Computed values

## GaAg₂Ti₃ (P4/mmm, No. 123)
optB88-vdW results
enthalpy of formation: -0.10 eV atom⁻¹